| formula | space group | functional | lattice parameter along the a axis [Å] | b [Å] | c lattice constant [Å] |
|---|---|---|---|---|---|
| SrCl2 | Pnnm, #58 | GGA-PBEsol | 6.616 | 6.650 | 4.445 |